Calculations on hexagonal Ti<sub>2</sub>CP [P6<sub>3</sub>/mmc] with isotropic Eliashberg theory in PBEsol yield an isotropic Migdal–Eliashberg critical temperature of 8.1 K. Calculations on tetragonal ScBeC [P4/nmm] with r²SCAN yield an E<sub>f</sub> of -0.39 eV per atom. With r²SCAN, we obtain for tetragonal LaPO<sub>4</sub> [I4<sub>1</sub>/amd] a net magnetization of 0.00 μ_B/atom. Calculations on orthorhombic Cs<sub>2</sub>MgBr<sub>4</sub> [Pnma] with r²SCAN yield a V/N of 40.2 Å^3/atom.